Computed values

Compound; Symmetry; Case; Method; Remark; Surface energy γ [J/m^2]
Mg3Zn2O5(100) slab; C2/m, #12; 12.8 Å thin film; PBE; doubtful: it includes the strain energy of another functional's geometry; 2.89